Computed values

GGA-PBE gives Ga4AlP5 [No. 44] (-1.5% biaxial strain in the (010) plane, other dimensions held) a calculated E_g of 1.5 eV.

GGA-PBEsol predicts that Sc4InN5 [No. 71] (+0.75% biaxial strain in the (100) plane) has a calculated E_g of 0.5 eV.

rSCAN gives MoTiSSe3 [No. 156] (at 3 GPa) a calculated E_g of 0.0 eV.

GGA-PBEsol gives a freestanding sheet of MoPtSe2Te2 a calculated E_g of 0.0 eV.

PBE0 predicts that MgCdZn2Te4 [No. 6] has a calculated E_g of 2.5 eV.

LDA gives ZnSnS2 [No. 187] a calculated E_g of 0.6 eV.

When unstrained ZnS (2H, P63mc) is measured, the band gap is 3.91 eV (2 K, gap at Gamma). GW (G0W0@LDA) predicts that 2H-zinc sulfide (+2.4% uniaxial strain along [11-20]) has a calculated E_g of 3.4 eV.

RPBE gives HfTi3O8 [No. 21] (at 16 GPa) a calculated E_g of 2.2 eV.

HSE06@PBE gives alpha-germanium nitride a calculated E_g of 3.4 eV.

HSE06@PBE gives Sb2SSeI2 [No. 31] (+3.6% shear strain between [100] and [001]) a calculated E_g of 2.1 eV.

In the lab, unstrained BaTiO3 (perovskite, P4mm) shows a band gap of 3.3 eV (approximate). r2SCAN+D3(BJ) gives tetragonal barium titanate (+0.8% biaxial strain in the (100) plane) a calculated E_g of 2.2 eV.

r²SCAN gives Cd3MnTe4 [Pmm2] (+1.5% biaxial strain in the (001) plane) a calculated E_g of 1.4 eV.